DFT results

DFT-PBE predicts that the (100) surface of NbWSi4 in C2/m (8.0 Å film) has a surface energy γ of 2.05 J/m². DFT (LDA) gives the (0 1 0) facet of Ga3Al2As2Sb3 in Cm (8.4 Å film) an electron affinity (EA) of 4.18 eV.